DFT results

Crystal  Case  Method  Remark  Bond length Br-Si (to the surface) [Å]  Height above the adsorbate-free surface's top heavy atom [Å]
bare 4H-SiC(11-20)  Br atom (bonded to Si of the surface) of reacted HBr (split into Br (on Si) and H (on C)), coverage 0.93 per nm²  r2SCAN+rVV10  other products may be lower  2.26  2.0